Calculated properties

Task: estimate the r2SCAN+rVV10 result for Li2YS2 (space group P6_3/mmc).
Answer: calculated density 3.15 g/cm³, energy relative to the most stable decomposition products 61 meV/atom, cohesive energy per atom 4.52 eV atom⁻¹ and D(E_F) 0.14 per eV per atom

Q: What does r2SCAN, harmonic give for MgNiH3 (space group Pm-3m) (at: R)?
A: The min. optical phonon freq. at Γ (DFT-r2SCAN, neg. if imag.) is 152 cm^-1, the r2SCAN wavenumber of the highest optical mode at Γ excluding the non-analytical term is 1435 cm^-1, the min. cell-doubling phonon freq. (r2SCAN, imaginary as negative) is -200 cm^-1, the largest imaginary phonon frequency (r2SCAN, given as negative, 0 if none) is -200 cm^-1, the maximum phonon energy ħω_max (r²SCAN) is 1789 cm^-1 and the wavenumber of the octahedral tilting mode at the r2SCAN level (negative when imaginary) is -200 cm^-1.

Task: estimate the r2SCAN, averaged at 300 K result for Cu6SnWS8 (space group F-43m).
Answer: average hole effective mass 1.13 m₀

Q: What does r2SCAN+rVV10 give for CsAuZn2 (space group R3m)?
A: The calculated band gap E_g is 0.0 eV.

Q: What does r2SCAN give for Mn2BiSb (space group Pmmn)?
A: The net spin moment is 1.9 μ_B/atom.

Task: estimate the r2SCAN result for Zn3BeS4 (space group Pmm2).
Answer: maximum eigenvalue of the hole effective-mass tensor 3.96 m₀, separation ΔE between the top valence band and the next lower band at the hole band edge 0.07 eV, closest approach in energy of the next band to the lowest conduction band in the vicinity of the CBM 0.29 eV and smallest energy separation to the next band among states near the valence band maximum 0.01 eV

Task: estimate the the Wannier-Mott model (on r2SCAN's masses and permittivity) result for InSn2I5 (space group I4/mcm).
Answer: Wannier-Mott exciton radius 19.1 Å and Wannier-Mott exciton binding energy 0.049 eV

Task: estimate the PBEsol result for La2C2S (space group C2/m).
Answer: net spin moment 0.0 μ_B/atom

Task: estimate the r2SCAN result for Cu2HgZrSe4 (space group I-42m).
Answer: calculated density 6.20 g/cm³, energy relative to the most stable decomposition products 108 meV/atom and cohesive energy per atom 3.63 eV atom⁻¹

Task: estimate the r2SCAN result for CsIBr2 (space group R-3m).
Answer: r2SCAN high-frequency relative permittivity 3.53

Task: estimate the r2SCAN result for ordered TaSe0.5S1.5 (space group P-3m1).
Answer: solar absorptance of a flat surface 55 % and visible light transmission (VLT) at 200 nm film thickness 0.0 %

Q: What does r2SCAN give for Mo3SiP2 (space group P-62m)?
A: The formation energy is -0.6 eV atom⁻¹.

Q: What does r2SCAN with independent particles and r2SCAN's gap give for tetragonal CsAuCl3 perovskite (space group I4/mmm) (gap: own, wavelength: 589, thickness: 30)?
A: The ion-clamped dielectric constant within the independent-particle approximation (IPA) is 8.13.

Q: What does HSE06 give for beta-zirconium tetrafluoride?
A: The calculated min. direct gap is 7.15 eV.

Task: estimate the PBEsol result for ZnAl (space group P4/nmm).
Answer: calculated band gap E_g 0.0 eV

Task: estimate the r2SCAN result for Mg2CdIn (space group Fm-3m).
Answer: calculated density 5.26 g/cm³, energy relative to the most stable decomposition products 30 meV/atom, cohesive energy per atom 1.82 eV atom⁻¹ and D(E_F) 0.36 per eV per atom

Q: What does r2SCAN give for PdAsP (space group Cc)?
A: The ε_∞ is 19.43, the lowest optical phonon frequency at Γ is 99 cm^-1 and the highest zone-centre vibrational frequency including the LO shift is 395 cm^-1.

Q: What does a learned potential, at 300 K with vibrations, on a structure that the potential relaxed and DFT didn't give for ReRhPt (space group Pnma)?
A: The MLIP atomic volume at 300 K with phonon contributions is 14.28 Å^3/atom.

Task: estimate the r2SCAN result for Y4GeS3 (space group R-3m).
Answer: formation energy -2.0 eV atom⁻¹

Q: What does PBE give for BaRhBi3 (space group I4mm)?
A: The calculated density is 9.31 g/cm³, the energy relative to the most stable decomposition products is 39 meV/atom, the cohesive energy per atom is 3.48 eV atom⁻¹ and the D(E_F) is 0.83 per eV per atom.

Task: estimate the Boltzmann equation in PET-MAD, on a structure that the potential relaxed and DFT didn't result for La6WO12 (space group R-3) (temperature: 300).
Answer: proportion of lattice thermal conductivity due to interband phonon tunnelling at 300 K (Boltzmann transport, machine-learned interatomic potential) 16 %, fractional four-phonon scattering rate Γ_4/Γ_tot of heat-carrying phonons at 300 K from the Boltzmann transport equation (BTE) using an ML interatomic potential 4 % and Λ_50 at 300 K (phonon BTE, MLIP) 26.4 nm

Q: What does r2SCAN give for niobium diboride (NbB2) (space group P6_3/mmc)?
A: The cell volume per atom is 11 Å^3/atom.

Task: estimate the anisotropic Eliashberg theory in PBEsol result for AuSnAs (space group P213).
Answer: anisotropic Eliashberg T_c 0.0 K

Q: What does r2SCAN+rVV10 give for K2ZnSiSe4 (space group I-4)?
A: The formation energy is -1.0 eV atom⁻¹.